Simulation summary

When rhombohedral Ag2 Cr1 O6 Re1 (R-3) is calculated with r2SCAN+U, the calculated least direct gap is 1.11 eV.